First-principles data

Formula, Space group, Theory, Remark, Result
PdPt2Ta, "Pmmn, #59", PET-OMAD-S (machine-learned potential), -, isotropic shear modulus μ (Hill approximation) 99.74 GPa; Young's modulus E in the Hill approximation 265.0 GPa; isotropic Poisson ratio (VRH) 0.328; longitudinal acoustic velocity (polycrystalline average) 4.590 km s⁻¹; polycrystalline transverse sound velocity 2.320 km s⁻¹; ΘD (elastic) 312.8 K
AsLa2Pd, "Cmcm, #63", MACE-MPA-0 (machine-learned potential), -, isotropic shear modulus μ (Hill approximation) 25.37 GPa; Young's modulus E in the Hill approximation 66.33 GPa; isotropic Poisson ratio (VRH) 0.307; longitudinal acoustic velocity (polycrystalline average) 3.671 km s⁻¹; polycrystalline transverse sound velocity 1.936 km s⁻¹; ΘD (elastic) 211.8 K
CoCu4Pt2, "P1, #1", EAM (force field), -, isotropic shear modulus μ (Hill approximation) 50.42 GPa; Young's modulus E in the Hill approximation 137.5 GPa; highest Gamma-point phonon wavenumber of the calculated cell 263.1 cm-1; excess enthalpy over a mechanical mixture of R3 Pt3Cu4 and R3 Co3Cu4 -20.34 meV atom⁻¹; isotropic Poisson ratio (VRH) 0.364; longitudinal acoustic velocity (polycrystalline average) 4.109 km s⁻¹
CdHgS3SeZn2, "Cm, #8", HSE, -, isotropic shear modulus μ (Hill approximation) 23.52 GPa; Young's modulus E in the Hill approximation 62.76 GPa; excess enthalpy over a mechanical mixture of Cm Hg2Zn2S3Se and Cm Cd2Zn2S3Se -2.364 meV atom⁻¹; isotropic Poisson ratio (VRH) 0.334; longitudinal acoustic velocity (polycrystalline average) 4.160 km s⁻¹; polycrystalline transverse sound velocity 2.076 km s⁻¹
BaLu2O4, "Fd-3m, #227", SevenNet-0 (machine-learned potential), -, isotropic shear modulus μ (Hill approximation) 30.17 GPa; Young's modulus E in the Hill approximation 82.99 GPa; elastic constant C11 129.9 GPa; elastic constant C12 101.3 GPa; elastic constant C44 49.51 GPa; isotropic Poisson ratio (VRH) 0.375
Cl6InTiTl2, "R-3, #148", MACE-MPA-0 (machine-learned potential), -, isotropic shear modulus μ (Hill approximation) 4.67 GPa; Young's modulus E in the Hill approximation 12.82 GPa; elastic constant C11 24.94 GPa; elastic constant C12 15.05 GPa; elastic constant C13 12.74 GPa; elastic constant C33 21.23 GPa
rock salt plutonium selenide, -, r²SCAN, doubtful, isotropic shear modulus μ (Hill approximation) 38.49 GPa; Young's modulus E in the Hill approximation 95.16 GPa; elastic constant C11 167.7 GPa; elastic constant C12 6.32 GPa; elastic constant C44 22.27 GPa; isotropic Poisson ratio (VRH) 0.236
Cs2GeBr4ClI, I4mm, PET-OMat-S (machine-learned potential), -, isotropic shear modulus μ (Hill approximation) 3.59 GPa; Young's modulus E in the Hill approximation 9.24 GPa; elastic constant C11 13.09 GPa; elastic constant C12 3.40 GPa; elastic constant C13 5.54 GPa; elastic constant C33 10.56 GPa
Hg7Mg2S6Se4Zn, "C2, #5", PET-OMat-S (machine-learned potential), -, isotropic shear modulus μ (Hill approximation) 16.38 GPa; Young's modulus E in the Hill approximation 44.12 GPa; highest Gamma-point phonon wavenumber of the calculated cell 296.1 cm-1; excess enthalpy over a mechanical mixture of I-4m2 MgZn4S3Se2 and I-4m2 MgHg4S3Se2 0.680 meV atom⁻¹; isotropic Poisson ratio (VRH) 0.347; longitudinal acoustic velocity (polycrystalline average) 3.344 km s⁻¹
helvite (Be3Mn4O12SSi3), -, HSE, not the ground state, isotropic shear modulus μ (Hill approximation) 49.32 GPa; Young's modulus E in the Hill approximation 130.6 GPa; elastic constant C11 177.8 GPa; elastic constant C12 96.95 GPa; elastic constant C44 56.34 GPa; maximum local spin moment 4.331 μ_B
Mo2S2SeTe, "C2/m, #12", MACE-MPA-0+D3(BJ) (machine-learned potential), -, isotropic shear modulus μ (Hill approximation) 31.11 GPa; Young's modulus E in the Hill approximation 78.43 GPa; isotropic Poisson ratio (VRH) 0.260
Br3CuFr4, "Cmmm, #65", PET-MAD-S 1.6 (machine-learned potential), -, isotropic shear modulus μ (Hill approximation) 3.56 GPa; Young's modulus E in the Hill approximation 9.64 GPa; isotropic Poisson ratio (VRH) 0.355; longitudinal acoustic velocity (polycrystalline average) 1.764 km s⁻¹; polycrystalline transverse sound velocity 0.837 km s⁻¹; ΘD (elastic) 76.68 K
tetragonal yttrium digermanate, -, HSE, -, isotropic shear modulus μ (Hill approximation) 62.81 GPa; Young's modulus E in the Hill approximation 164.9 GPa; elastic constant C11 266.0 GPa; elastic constant C12 90.86 GPa; elastic constant C13 82.97 GPa; elastic constant C33 274.8 GPa
AlBaGaTe4, "P4/nbm, #125", PET-OMat-S (machine-learned potential), -, isotropic shear modulus μ (Hill approximation) 11.74 GPa; Young's modulus E in the Hill approximation 29.19 GPa; elastic constant C11 29.02 GPa; elastic constant C12 12.25 GPa; elastic constant C13 10.60 GPa; elastic constant C33 49.06 GPa
Ba2MgSr, "P4/mmm, #123", SevenNet-0 (machine-learned potential), -, isotropic shear modulus μ (Hill approximation) 6.09 GPa; Young's modulus E in the Hill approximation 15.93 GPa; elastic constant C11 22.87 GPa; elastic constant C12 7.47 GPa; elastic constant C13 11.19 GPa; elastic constant C33 19.32 GPa
CuNi3Ru2W2, "Fmmm, #69", MACE-MPA-0 (machine-learned potential), -, isotropic shear modulus μ (Hill approximation) 107.0 GPa; Young's modulus E in the Hill approximation 281.9 GPa; highest Gamma-point phonon wavenumber of the calculated cell 253.7 cm-1; excess enthalpy over a mechanical mixture of P4/mmm WRuNi2 and P4/mmm WRuCu2 9.432 meV atom⁻¹; isotropic Poisson ratio (VRH) 0.317; longitudinal acoustic velocity (polycrystalline average) 5.539 km s⁻¹
ordered Ta0.8Nb0.2C, "I4/m, #87", SevenNet-l3i5 (machine-learned potential), -, isotropic shear modulus μ (Hill approximation) 159.2 GPa; Young's modulus E in the Hill approximation 409.7 GPa; elastic constant C11 610.8 GPa; elastic constant C12 200.6 GPa; elastic constant C13 151.5 GPa; elastic constant C33 658.8 GPa
Fe2Ge3Mn3, "P6_3/mcm, #193", MACE-MPA-0 (machine-learned potential), -, isotropic shear modulus μ (Hill approximation) 56.02 GPa; Young's modulus E in the Hill approximation 142.3 GPa; elastic constant C11 173.4 GPa; elastic constant C12 77.14 GPa; elastic constant C13 49.34 GPa; elastic constant C33 231.6 GPa
CdHgTe5Zn3, "Cm, #8", Stillinger-Weber (force field), -, isotropic shear modulus μ (Hill approximation) 18.75 GPa; Young's modulus E in the Hill approximation 49.81 GPa; isotropic Poisson ratio (VRH) 0.328; longitudinal acoustic velocity (polycrystalline average) 3.423 km s⁻¹; polycrystalline transverse sound velocity 1.731 km s⁻¹; ΘD (elastic) 185.1 K
Pd2Pt3Te, "C2/m, #12", PET-OMat-S (machine-learned potential), -, isotropic shear modulus μ (Hill approximation) 30.19 GPa; Young's modulus E in the Hill approximation 85.55 GPa; highest Gamma-point phonon wavenumber of the calculated cell 188.9 cm-1; isotropic Poisson ratio (VRH) 0.417; longitudinal acoustic velocity (polycrystalline average) 3.720 km s⁻¹; polycrystalline transverse sound velocity 1.404 km s⁻¹
Cu2Ir3, "R-3m, #166", MACE-MPA-0 (machine-learned potential), -, isotropic shear modulus μ (Hill approximation) 115.0 GPa; Young's modulus E in the Hill approximation 302.3 GPa; elastic constant C11 508.7 GPa; elastic constant C12 216.0 GPa; elastic constant C13 151.1 GPa; elastic constant C33 413.4 GPa
GaNSr, "P4/nmm, #129", PET-OMAD-S (machine-learned potential), -, isotropic shear modulus μ (Hill approximation) 38.72 GPa; Young's modulus E in the Hill approximation 97.76 GPa; elastic constant C11 107.2 GPa; elastic constant C12 53.17 GPa; elastic constant C13 29.52 GPa; elastic constant C33 185.4 GPa
CoFe4Ga2, "R-3m, #166", PET-OMat-S (machine-learned potential), -, isotropic shear modulus μ (Hill approximation) 66.40 GPa; Young's modulus E in the Hill approximation 172.6 GPa; elastic constant C11 264.2 GPa; elastic constant C12 84.34 GPa; elastic constant C13 74.79 GPa; elastic constant C33 297.4 GPa
NbCl3Br, C2/m, LDA, -, isotropic shear modulus μ (Hill approximation) 14.66 GPa; Young's modulus E in the Hill approximation 38.35 GPa; isotropic Poisson ratio (VRH) 0.308